First-principles data

rhombohedral CsBiSTe (space group R3m, #160), neutral vacant Cs site, 28-atom supercell
functional: r2SCAN+D3(BJ)
calculated largest energy gap near the Fermi level: 1.655 eV
calculated energy gap between occupied and unoccupied states: 0.000 eV